Computed values

With GGA-PBEsol, we obtain for Nb2RuNi (No. 123) a lowest optical phonon at the zone centre (negative if imaginary) of 129.7 cm⁻¹. With GGA-PBEsol, we obtain for Mg4ZnSe5 (No. 160) (1.5 GPa) a lowest optical phonon at the zone centre (negative if imaginary) of 29.14 cm⁻¹, a mean electronic relative permittivity of 5.240, a long-wavelength refractive index (mean over directions) of 2.289 and a birefringence (extraordinary less ordinary index) of -0.039. With SevenNet-l3i5 (machine-learned potential), we obtain for MnAl12 (No. 204) a lowest optical phonon at the zone centre (negative if imaginary) of 142.4 cm⁻¹. With GGA-PBEsol, we obtain for KPtO6I (No. 149) a lowest optical phonon at the zone centre (negative if imaginary) of 102.4 cm⁻¹, a mean electronic relative permittivity of 4.255, a long-wavelength refractive index (mean over directions) of 2.063 and a birefringence (extraordinary less ordinary index) of -0.673. With GGA-PBEsol, we obtain for KMg4Sb3 (No. 123) a lowest optical phonon at the zone centre (negative if imaginary) of 47.87 cm⁻¹. With r²SCAN, we obtain for Ba3V2O8 (No. 166) a lowest optical phonon at the zone centre (negative if imaginary) of 40.91 cm⁻¹, a mean electronic relative permittivity of 3.680, a long-wavelength refractive index (mean over directions) of 1.918 and a birefringence (extraordinary less ordinary index) of 0.011. With MACE-MPA-0 (machine-learned potential), we obtain for TiWGe2Si2 (No. 5) a lowest optical phonon at the zone centre (negative if imaginary) of 107.5 cm⁻¹. With r²SCAN, we obtain for CaZnAsF (P4/nmm) a lowest optical phonon at the zone centre (negative if imaginary) of 78.86 cm⁻¹, a mean lattice thermal conductivity at 300 K of 3.764 W/(m K), a lattice thermal conductivity across the c axis at 300 K of 4.407 W/(m K) and a mean lattice thermal conductivity at 300 K with a single isotope of each element of 3.795 W/(m K).